DFT results

Task: estimate the PBE+SOC result for CaCl2-type calcium dibromide (space group Pnnm).
Answer: calculated smallest direct gap 4.436 eV